r²SCAN predicts that a Ga atom (bonded to 4 O; 3.53 Å from the defect) at an O vacancy holding one H (charge +1; as H on metal; the missing O was bonded to 2 In and 1 Ga; nearest metals Ga at 1.8 Å, In at 2.3 Å, In at 2.7 Å, Zn at 3.2 Å and In at 3.5 Å) in low-density amorphous structure of InGaZnO$_4$ at 4.75 grams per cubic centimetre (remark: not checked against measurements; a learned potential made the glass; without the cell's charged background, about 0.2 eV higher per unit of positive charge; with the core hole its sign may differ) has a Ga 1s BE shift (initial state only) vs. mean Ga BE of the defect-free film of -0.07 eV and an initial-state Ga 1s core-level shift (CLS) from the same atom's binding energy in the pristine structure of 0.16 eV.